C replacing Mg (C(Mg)) in ordered Mg0.5Zn0.5Se in P-4m2 (chemically ordered alloy) was studied in DD-RSH-CAM, where its r_min(C–Se), charge state q = -2 equals 1.81 Å and its C off-site displacement, q = -2 equals 3.01 Å.